Within BEEF-vdW, MgAu2SnSSe3 (Cm) is found to have an enthalpy of formation of -0.39 eV atom⁻¹.

Within MACE-MPA-0 (machine-learned potential), SSe4SnZn4 (R3m) is found to have an enthalpy of formation of -0.62 eV atom⁻¹.

Within LDA, CNVW3 (Imm2) (remark: doubtful: it includes the strain energy of another functional's geometry) is found to have an enthalpy of formation of -0.38 eV atom⁻¹.

Within r2SCAN, CdPbSe4Sn2 (Pmmm) is found to have an enthalpy of formation of -0.53 eV atom⁻¹.